Compound; Space group; Case; Theory; Remark; Result
surface reaction HF(a) → F(a) + H(a) over Al-terminated Al3Ta(110) precovered by F at 17.2 per nm²; -; 1.4 nm² of surface per periodic cell; optB88-vdW//rev-vdW-DF2; "the same calculation in rev-vdW-DF2 missed its lab check on clean surfaces' barriers; the surface itself rearranges; the layer rearranges into a lower form than its reference; the layer has a lower arrangement that the search missed; counts from the reactant's rearranged layer; the top may be too high, as its layer is in a higher form than the reactant's; may include a further rebuilding of the surface; the layer is metastable"; "barrier height from the adsorbed reactant to the transition state 1.32 eV; reverse barrier referenced to the products adsorbed separately 2.41 eV"
3C-carborundum; F-43m; vanadium at the Si position, 3C polytype, charge 0, spin 1/2, about D2d symmetry, nucleus: V with 4 C at 1.96 Å, part of the defect and with the most spin; DD-PBE0 on HSE06 geometries; -; N↑ − N↓ in the atom's Voronoi cell 0.978 electrons
amorphous In-Ga-O with In:Ga = 1:2; -; "Ga atom (bonded to 4 O; 3.75 Å from the defect) at an O vacancy (charge 0; the missing O was bonded to 2 In and 1 Ga; nearest metals Ga at 1.4 Å, In at 2.1 Å, In at 2.5 Å, Ga at 2.9 Å and Ga at 3.3 Å)"; LAK on r²SCAN geometries; "such values missed their lab check; a learned potential made the glass; the sign means little, as η is near 1"; ⁷¹Ga quadrupolar coupling constant C_Q 15.3 MHz
α-cristobalite SiO2(101) surface with 4.9 single silanol groups per nm²; -; "band of the C-C stretch of CH bonded to two C and Hf (the higher in wavenumber of 2 such; 2 modes per cell) at the reacting site before the step O-Hf(C5H5)(OH)2* + H2O → O-Hf(OH)3* + CpH (earlier: HfCp(NMe2)3 binds at O-H and loses NMe2 as HNMe2, then H2O replaces the grafted group's NMe2 with OH, releasing HNMe2 (twice)), cell covering 1.6 square nanometres"; PBEsol; not checked against measurements; infrared intensity per cell for polarization perpendicular to the surface 0.0 km/mol
baddeleyite-type hafnium dioxide; -; (C(O)–La(Hf)) defect complex, charge +2, spin 1/2, on the O site with 3 Hf at a mean 2.08 Å, about C1 symmetry, nucleus: O with 3 Hf at 2.05 to 2.21 Å and 1 La at 2.44 Å, 2.94 Å from the atom with the most spin; HSE06; -; p-orbital spin population in the atom's PAW sphere 0.014 electrons
bare, unpassivated (100) TiN; -; "C atom (in C2H6N; bonded to 3 H and N; one of 2 alike) of the adsorbed product of the step SiH(NMe2)3 → SiH(NMe2)2* + NMe2*, adsorption density 0.86 nm⁻²"; r²SCAN ΔSCF on r²SCAN+rVV10 geometries; "not checked against measurements; the program warned about the relaxation's electronic state; the product may have lower forms; the hole is probably overscreened in this small cell"; "ΔBE(C 1s) vs. C bonded to 3 H and N in SiH(NMe2)3(g) (adsorbate-free surface work function added) -2.37 eV; final-state (screening) part of the C 1s shift (relative to C bonded to 3 H and N in gaseous SiH(NMe2)3, after adding the adsorbate-free surface's work function) -2.04 eV"
amorphous In-Zn-O with In:Zn = 1:1; -; "In atom (bonded to 5 O; 3.83 Å from the defect) at an O vacancy holding one H (charge +1; as H on metal; the missing O was bonded to 1 In and 2 Zn; nearest metals Zn at 1.8 Å, Zn at 1.9 Å, In at 2.4 Å, In at 3.4 Å and Zn at 3.5 Å)"; r²SCAN; "such values missed their lab check, which had only other elements; a learned potential made the glass"; "QCC C_Q for In-115 175 MHz; quadrupole asymmetry parameter η 0.87"
orthorhombic-phase (100) Hf0.5Zr0.5O2 on top of a-SiO2; -; "O atom (bonded to 1 H at 0.96 Å, 1 Si at 1.80 Å and 1 Zr at 2.25 Å; bonded to the added H; 0.8 Å into the amorphous SiO2 from the interface) at interstitial H (charge +1; 1.0 Å into the amorphous SiO2 from the interface) in a stack"; PBEsol ΔSCF on HSE06 geometries; "atoms' shifts narrowly missed their lab check; one small model of the interface; the alloy is an ordered stand-in; includes this model's interface dipole"; "ΔE_B(O 1s) relative to the mean defect-free o-Hf0.5Zr0.5O2 line 1.64 eV; ground-state part of the O 1s core-level binding-energy shift vs. the average line in pristine orthorhombic Hf0.5Zr0.5O2 0.41 eV; final-state part of the O 1s CLS vs. the mean line in the interior of defect-free o-Hf0.5Zr0.5O2 1.23 eV"
(100) surface of HfF4 with one extra HfF4 unit; -; reaction HfH4* → HfH4(g) at the added Hf atom (originally bonded to 6 F), simulation cell with a 1.52 nm² cross-section parallel to the surface; rev-vdW-DF2//r²SCAN+rVV10; not checked against measurements; desorption energy (E_des) of the etch product 3.60 eV
formation of SiH2Cl* and H* from SiH3Cl* on the Ni/Si-terminated NiSi(111) slab with PF3 preadsorbed at a surface density of 2.6 nm⁻²; -; 1.16 nm² of surface per periodic cell; harmonic transition-state theory on RPBE//rev-vdW-DF2; "an adsorbed state may be short-lived; the reactant is unbound in this method, so this means little"; "200 °C forward rate constant, log10(k/s⁻¹) 5.8; 300 °C forward rate constant, log10(k/s⁻¹) 6.9; 400 °C forward rate constant, log10(k/s⁻¹) 7.7"
ordered Hf0.5Zr0.5O2; Pc; (La(Zr)–Ta(Hf)) defect complex, polar orthorhombic phase, Hf and Zr in alternate (001) planes, charge +1, spin 1/2, about C1 symmetry, nucleus: Hf with 7 O at 2.02 to 2.28 Å, 4.02 Å from the atom with the most spin; r²SCAN on HSE06 geometries; "a lower, rearranged state exists; the isotropic part lacks core polarization"; "A_iso(¹⁷⁷Hf) 11.9 MHz; axial part (A∥ − A_iso)/2 of the ¹⁷⁷Hf hyperfine tensor 5.14 MHz"
amorphous In-Zn oxide (In:Zn = 2:1); -; In atom (bonded to 5 O at 2.06 to 2.28 Å), defect-free, quenched sample 4; HSE06 on r²SCAN geometries; "such values missed their lab check, which had only other elements; a learned potential made the glass; the sign means little, as η is near 1"; QCC C_Q for In-115 -211 MHz
Ir in place of one Si atom 1.9 Å below the Si-terminated TaSi2(10-12) surface; -; -; RPBE on rescaled rev-vdW-DF2 geometries; the same calculation in rev-vdW-DF2 missed its lab check on pure metals; "reaction energy ΔE for host + Ir(s) → Ir-substituted host + Si(s) 0.63 eV; E_seg (vs. equivalent site 4.2 Å deep, negative when this site is preferred) -0.52 eV"
AsH3 on clean AlN(10-10); -; associative (non-dissociative) adsorption at 1.08 nm⁻²; RPBE-D3//r²SCAN+rVV10; "not checked against measurements; at best metastable, as a reacted form is lower in r2SCAN+rVV10"; electronic adsorption energy ΔE_ads, exothermic negative -0.89 eV
amorphous In2O3; -; "O atom (bonded to 3 In; 3.79 Å from the defect) at an O vacancy holding one H (charge -1; as H on metal; the missing O was bonded to 3 In; nearest metals In at 1.7 Å, In at 1.9 Å, In at 2.2 Å, In at 3.3 Å and In at 3.7 Å)"; r²SCAN; "not checked against measurements; a learned potential made the glass; the structure isn't a minimum in HSE06; it may ionize in a larger cell; metals trap two of the electrons, and in HSE06 such forms are almost never as stable as charge +1; without the cell's charged background, about 0.2 eV higher per unit of positive charge; with the core hole its sign may differ"; "O 1s binding energy shift without final-state effects, relative to the O average in the defect-free film -0.29 eV; O 1s binding energy shift in the initial-state approximation, relative to the same atom without the defect -0.31 eV"
α-GeSe; Pnma; Cd on Ge's site; HSE06; a charge may not be stable; "acceptor ionization energy (0/−1) 1.16 eV; (0/−1) acceptor level below the conduction band 0.21 eV; (−1/−2) double acceptor level above the valence band 1.23 eV; (−1/−2) double acceptor level below the conduction band 0.14 eV"
Ag(CH2N5)(H2O)(aq) + CH2N5⁻ = Ag(CH2N5)2⁻ + H2O; -; ligand, in any protonation state: 5-aminotetrazolate; ωB97M-V/SMD//B3LYP-D4 with 12 explicit outer waters plus a DLPNO-CCSD(T) correction found without them; "the same calculation in ωB97M-V/SMD missed its lab check; the method's mean absolute error on like measurements is 2.3 log units"; log K for binding at 25 °C 5.7
amorphous Ga-Zn-O with Ga:Zn = 1:5; -; "Zn atom (bonded to 4 O; 3.23 Å from the defect) at interstitial H (charge -1; as H on metal; nearest metals Zn at 1.6 Å, Ga at 2.6 Å, Zn at 2.7 Å, Zn at 3.0 Å and Ga at 3.0 Å)"; LAK on r²SCAN geometries; "such values missed their lab check; a learned potential made the glass; usually not the lowest form at this charge; includes a lasting rearrangement of the glass"; ⁶⁷Zn quadrupole coupling constant (C_Q) 23.3 MHz
cubic gallium(III) antimonide; -; W(Ga), charge state +1, 2 unpaired electrons, free-carrier scattering neglected, defect concentration 1 × 10²⁰ cm⁻³; PBEsol (partly with r²SCAN force constants) + T-matrix and Boltzmann transport; "the same calculation in r2SCAN missed its lab check on dopants that give free carriers; leaves out scattering by the defect's spin or reorientation; the host's gap nearly or wholly closes in this functional"; "mean rate of pure mass-difference scattering of phonons by defects at 0.5 THz 0.072 ns⁻¹; mean rate of pure mass-difference scattering of phonons by defects at 1 THz 4.0 ns⁻¹; mean rate of pure mass-difference scattering of phonons by defects at 1.5 THz 29 ns⁻¹; mean rate of pure mass-difference scattering of phonons by defects at 2 THz 16 ns⁻¹; mean rate of pure mass-difference scattering of phonons by defects at 3 THz 5.0 ns⁻¹"
single adatom of Mo on Al(111) with one quarter of its top-layer sites taken by Mn; -; -; transition-state theory on RPBE; "not checked against measurements; the search for paths was incomplete; a lower route may have been missed; the adatom is metastable, as it's lower once it enters or rearranges the surface; the adatom is partly embedded, or the surface buckles under it; the added element's arrangement is assumed; the prefactor is assumed, and may be tenfold off"; "single-path hopping rate in the most favorable direction at 25 °C 1.3e-23 s⁻¹; single-path hopping rate in the most favorable direction at 100 °C 2.4e-16 s⁻¹; single-path hopping rate in the most favorable direction at 250 °C 5e-08 s⁻¹; single-path hopping rate in the most favorable direction at 400 °C 0.0022 s⁻¹"
θ-aluminium oxide; -; (F(O)–Ga(Al)) defect complex, charge 0, spin 1/2, on the Al site with 4 O at a mean 1.77 Å and the O site with 3 Al at a mean 1.83 Å, about Cs symmetry, nucleus: O with 2 Al at 1.74 to 1.82 Å and 1 Ga at 1.87 Å, 1.87 Å from the atom with the most spin, mean of 2 alike; HSE06; this charge is never the stable one; "isotropic part of the ¹⁷O hyperfine tensor -105 MHz; ¹⁷O dipolar hyperfine coupling T (A∥ = a_iso + 2T) -11.3 MHz; ¹⁷O quadrupolar coupling constant C_Q 4.46 MHz; η 0.43; N↑ − N↓ in the atom's Voronoi cell 0.073 electrons; net s-electron spin within the atom's projector augmented-wave sphere 0.011 electrons"
NH3-promoted aqueous hydrolysis of the Si-O bond at Si(OH)2-O in the SiO2 ring model Si(OH)2O(SiH2O)3; -; extra explicit waters: 3, etchant: 1 M, mechanism: associative; r²SCAN-D4/SMD//B3LYP-D4; "this method missed its lab check; the change with temperature is unreliable"; log10 of the Eyring rate constant per bond (s⁻¹) at 80 °C and 1 M etchant 3.0
Si–N bond scission in aqueous SiF3-N(CH3)SiH3, a molecular model of SiCN, by H2O with the aid of H3PO4; -; extra explicit waters: 3, etchant: 1 M, mechanism: associative; ωB97M-V/SMD//B3LYP-D4; "this method missed its lab check; the change with temperature is unreliable; ωB97M-V's Si-N barriers are far below those from measured etch rates"; "Gibbs free energy of activation ΔG‡ at 80 °C for the greatest climb from the reactants or any previously reached minimum 48.2 kJ/mol; log10 of the Eyring rate constant per bond (s⁻¹) at 80 °C and 1 M etchant 5.7; Gibbs free energy of activation ΔG‡ at 160 °C for the greatest climb from the reactants or any previously reached minimum 62.9 kJ/mol; log10 of the Eyring rate constant per bond (s⁻¹) at 160 °C and 1 M etchant 5.4"
amorphous InGaZnO_x (In/Ga/Zn molar ratio 5/1/6); -; "O atom (bonded to 4 Zn; 2.62 Å from the defect) at interstitial H (charge -1; as H on metal; nearest metals Zn at 1.7 Å, In at 1.9 Å, Zn at 2.2 Å, Zn at 3.3 Å and Zn at 3.3 Å)"; r²SCAN; "not checked against measurements; a learned potential made the glass; usually not the lowest form at this charge; without the cell's charged background, about 0.2 eV higher per unit of positive charge; with the core hole its sign may differ"; "O 1s binding energy shift without final-state effects, relative to the O average in the defect-free film 0.08 eV; O 1s binding energy shift in the initial-state approximation, relative to the same atom without the defect -0.57 eV"